First-principles data

- a-In–Ga–Zn–O with cation ratio In:Ga:Zn = 1:4:1, O atom (bonded to 2 Ga and 1 Zn at 1.82 to 1.94 Å), pristine, quenched model 1: r²SCAN (remark: such values missed their lab check; a learned potential made the glass) electric quadrupole coupling constant C_Q of the O-17 nucleus 5.69 MHz, η (EFG) 0.34
- glassy InGaZnO₄, O atom (bonded to 2 In and 1 Ga at 1.92 to 2.12 Å), pristine, quenched model 6: r2SCAN with semicore states (remark: such values missed their lab check; a learned potential made the glass) electric quadrupole coupling constant C_Q of the O-17 nucleus 5.36 MHz